Simulation summary

[DFT (r2SCAN)] hexagonal MnPtGa in P63/mmc: heat of formation = -0.66 eV atom⁻¹
[DFT (r2SCAN)] TiSnSi in Pm: mean atomic volume = 22.1 A^3/atom
[r²SCAN+U+rVV10] ordered W₀.₅Mo₀.₅OCl₂ in C2/m, No. 12: heat of formation = -1.49 eV atom⁻¹
[DFT (HSE06)] CuCdO₂ in C2/m, No. 12, start: HSE06: HSE06 band gap before the G0W0 quasiparticle correction = 1.92 eV